DFT results

Q: What does RPBE give for near-interface trivalent silicon (two Si back bonds, one O back bond), HfO$_{2}$ on Si(001) (0.6 Å into the Si from interface 2, the lower (001) face of Si against HfO2, total charge 0, reaction: among the atoms of Si-F + H2O, a step that breaks Si-F, Hf-O, O-Hf, Hf-O and O-H and forms Si-O, O-Hf, O-H, Hf-F and Hf-O) (remark: one path at one site in one model; a more direct path may be much lower; an end point may not be fully relaxed; not checked against measurements)?
A: The energy of the transition state relative to the neutral passivated site alone and H2O in the gas is 1.66 eV.